Calculated properties

PET-OMat-S (machine-learned potential) gives monoclinic Sc4Ag2ZnCd [C2/m] a ΔH_f of -0.31 eV/atom.
DFT-r2SCAN gives a (001)-oriented orthorhombic TaMoB surface [Cmcm] (film thickness 6.3 Å) a surface formation energy of 3.57 J/m^2.
DFT (LDA) predicts that a (100)-oriented tetragonal Ca2AsH surface [P4/nmm] (film thickness 10.9 Å) has a calculated min. direct gap of 1.293 eV.
OFR2 predicts that a neutral Ti vacancy in TiPtAl [P63/mmc] (36-atom cell, from the pure elements) (remark: doubtful: it includes the strain energy of another functional's geometry) has an E_f of 1.89 eV.
DFT-r2SCAN predicts that monoclinic Zn2SnSiP4 [C2] has a volume of 20.7 A^3/atom.
DFT-r2SCAN gives delafossite AgInO2 a CBM effective mass of 0.32 m0.
DFT-r2SCAN predicts that monoclinic Au4Cu2Li3 [C2/m] has a volume of 14.7 A^3/atom.
DFT-PBEsol gives a neutral Rb vacancy in RbBC4N4 [I41/a] (40-atom cell) a total spin moment per cell of 1 Bohr magnetons and a largest single-site spin moment (m_max) of 0.029 Bohr magnetons.
PET-OMat-S (machine-learned potential) predicts that hexagonal La2Cu3Ga6 [P-62m] has an arithmetic mean of the Voigt and Reuss shear moduli of 32.94 GPa, an aggregate Young's modulus Y (VRH) of 85.72 GPa, an elastic stiffness coefficient c11 of 124.3 GPa, an elastic stiffness coefficient c12 of 51.14 GPa, an elastic stiffness coefficient c13 of 50.62 GPa and an elastic stiffness coefficient c33 of 97.56 GPa.
DFT-PBEsol gives a (110) film of NbAu2Ag (about 8 Å thick, with Zn for the outermost Ag) a calculated band-gap energy of 0.00 eV.
DFT-HSE06 gives a (110)-oriented tetragonal Ti3W2Zn surface [P4/mmm] (film thickness 9.0 Å) a DOS near E_F (about ±0.2 eV) of 0.864 states/eV per atom.
DFT-r2SCAN gives monoclinic Pd5Zn [C2/m] a DOS near E_F (about ±0.4 eV) of 1.096 states/eV per atom, an arithmetic mean of the Voigt and Reuss shear moduli of 47.57 GPa, an aggregate Young's modulus Y (VRH) of 130.9 GPa, a Poisson's ratio (Voigt–Reuss–Hill average) of 0.376, a longitudinal sound speed in the polycrystalline material of 4.608 km/s and a transverse elastic wave velocity in the polycrystal of 2.053 km/s.